DFT results

Within r²SCAN, FeSn2 (space group I4/mcm) is found to have an intermediate-to-maximum principal plasma frequency ratio of 1, an integrated solar absorptance A_sol of an optically flat surface of 37 %, a T_vis (daylight, 10 nm thick film) of 9 %, a −ε′/ε″ (633 nm) of 0.00, a reflectance R at λ = 633 nm of 63 % and a variation of reflectance R with polarisation at 633 nm of 1 points.